Simulation summary

PBEsol+DMFT run on Sc4CoZnGa2 [R-3m], neutral Zn-on-Co antisite, 32-atom cell finished: largest lasting moment of a d shell in the paramagnet = 0.742 μB, largest instantaneous moment of a d shell = 1.594 μB
PBEsol+DMFT run on MgNi₅, (010) slab, ~11 Å thick, outermost Ni replaced by Pt finished: largest lasting moment of a d shell in the paramagnet = 0.287 μB, largest instantaneous moment of a d shell = 1.010 μB, mass enhancement of the quasiparticles = 1.909